DFT results

fluorine interstitial in the subsurface region of tetragonal MoSi2(112) (Si-terminated), adsorbate density 4.8 F nm⁻² (4/cell), lowest-energy subsurface position of the weakest-bound atom for depths down to 2.15 Å, remaining adsorbates on the surface
functional: rev-vdW-DF2
remark: a host atom moved far off its site
vibrational frequency of F in the fixed host (lowest of three modes): 224 cm⁻¹
vibrational frequency of F in the fixed host (middle of three modes): 295 cm⁻¹
vibrational frequency of F in the fixed host (highest of three modes): 443 cm⁻¹